Computed values

Formula  Case  Theory  Remark  Result
a free-standing (111) film of 5 cation layers cut from polar orthorhombic (Pca21) Hf0.5Zr0.5O2  polar axis c, Hf and Zr in alternate planes, with 1 × (NH2⁻ added on the positive face and H⁺ added on the negative face) per 45 Å² cell  r2SCAN+rVV10  not checked against measurements  effective coordination number in cation layer 1, counted from the positively polarized surface 6.0; effective coordination number in cation layer 2, counted from the positively polarized surface 6.7; effective coordination number in cation layer 3, counted from the positively polarized surface 6.8; effective coordination number in cation layer 4, counted from the positively polarized surface 6.8; effective coordination number in cation layer 5, counted from the positively polarized surface 5.9
(110)-cut slab of B1-MgO (Fm-3m) with 10 cationic layers and vacuum on both sides  2×2 cell, with 3 H2O taken up on each face per 50 Å² cell  r2SCAN+rVV10  not checked against measurements; sensitive to the arrangement of H  effective coordination number CN_eff for cation plane 1, starting from the termination with the higher vacuum level 5.0; effective coordination number CN_eff for cation plane 2, starting from the termination with the higher vacuum level 5.9; effective coordination number CN_eff for cation plane 3, starting from the termination with the higher vacuum level 6.0; effective coordination number CN_eff for cation plane 4, starting from the termination with the higher vacuum level 6.0; effective coordination number CN_eff for cation plane 5, starting from the termination with the higher vacuum level 6.0; effective coordination number CN_eff for cation plane 6, starting from the termination with the higher vacuum level 6.0